Computed values

Crystal  Space group  System  Method  Seebeck coefficient at 900 K (doping 1e+18 per cm³) [μV/K]  Seebeck coefficient at 900 K (doping 1e+19 per cm³) [μV/K]  Seebeck coefficient at 900 K (doping 1e+20 per cm³) [μV/K]  Seebeck coefficient at 900 K (doping 1e+21 per cm³) [μV/K]
NbO2  No. 14  p-type conduction  HSE06+SOC  386  596  405  216